According to ωB97M-V//ωB97X-D3(BJ), the dissociation of gas-phase SnBr4⁺ into SnBr3⁺ and Br (remark: not checked against measurements) has an energy change on dissociation at 0 K of 0.87 eV.

At the ωB97M-V//ωB97X-D3(BJ) level, the gas-phase dissociation Zr(NHMe)(OMe)3⁺ → Zr(NHMe)(OMe)2 + OCH3⁺ (rearranged) (remark: not checked against measurements) shows an energy change on dissociation at 0 K of 4.47 eV.

According to ωB97M-V//ωB97X-D3(BJ), the gas-phase dissociation CoFCl2⁺ (rearranged) → CoFCl⁺ + Cl (remark: not checked against measurements) has an energy change on dissociation at 0 K of 2.02 eV.

At the ωB97M-V//ωB97X-D3(BJ) level, the gas-phase dissociation C2F5Cl⁻ (much stretched) → CF2ClCF2⁻ (as loosely held pieces) + F (parent molecule: chloropentafluoroethane) (remark: not checked against measurements) shows an energy change on dissociation at 0 K of 3.45 eV.

At the ωB97M-V//ωB97X-D3(BJ) level, the gas-phase dissociation C6H6⁺ → Ph + H⁺ (parent molecule: benzene) (remark: not checked against measurements) shows an energy change on dissociation at 0 K of 9.20 eV.

At the ωB97M-V//ωB97X-D3(BJ) level, the gas-phase dissociation SnHEt2⁺ → SnHEt⁺ + C2H5 (remark: not checked against measurements) shows an energy change on dissociation at 0 K of 2.89 eV.

According to ωB97M-V//ωB97X-D3(BJ), the fragmentation pathway [TeHCl]⁺ → TeH + [Cl]⁺ (gas phase) (remark: not checked against measurements) has an energy change on dissociation at 0 K of 6.54 eV.

At the ωB97M-V//ωB97X-D3(BJ) level, the gas-phase dissociation WF6(PMe3)⁺ (in loosely held pieces) → WF5(PMe3) + F⁺ (remark: not checked against measurements) shows an energy change on dissociation at 0 K of 14.10 eV.

According to ωB97M-V//ωB97X-D3(BJ), the gas-phase dissociation SiCl4⁺ → SiCl3 + Cl⁺ (remark: not checked against measurements) has an energy change on dissociation at 0 K of 6.35 eV.

According to ωB97M-V//ωB97X-D3(BJ), the gas-phase dissociation Me2S2⁻ → CH3SSCH2⁻ + H (parent molecule: dimethyl disulfide) (remark: not checked against measurements) has an energy change on dissociation at 0 K of 2.66 eV.

According to ωB97M-V//ωB97X-D3(BJ), the gas-phase dissociation Zr(NEt2)⁺ (rearranged) → Zr + NEt2⁺ (rearranged) (remark: not checked against measurements; an atom's spin-orbit lowering may be too small) has an energy change on dissociation at 0 K of 2.90 eV.

According to ωB97M-V//ωB97X-D3(BJ), the gas-phase dissociation CuCp(C2H4)⁺ → Cu(C2H4)⁺ + Cp (remark: not checked against measurements) has an energy change on dissociation at 0 K of 2.27 eV.

At the ωB97M-V//ωB97X-D3(BJ) level, the gas-phase dissociation ZrF4(NCMe)⁺ (rearranged) → ZrF4 + MeCN⁺ (NCMe: acetonitrile) (remark: not checked against measurements) shows an energy change on dissociation at 0 K of 1.60 eV.

At the ωB97M-V//ωB97X-D3(BJ) level, the gas-phase dissociation SnEt4⁺ → SnEt3 + C2H5⁺ (remark: not checked against measurements) shows an energy change on dissociation at 0 K of 2.82 eV.

At the ωB97M-V//ωB97X-D3(BJ) level, the gas-phase dissociation SiCl2(AsH3)⁻ (in loosely held pieces) → SiCl(AsH3) + Cl⁻ (remark: not checked against measurements) shows an energy change on dissociation at 0 K of 1.84 eV.

According to ωB97M-V//ωB97X-D3(BJ), the gas-phase dissociation GeF2(OH)2⁺ → GeF(OH)2⁺ + F (remark: not checked against measurements) has an energy change on dissociation at 0 K of 1.80 eV.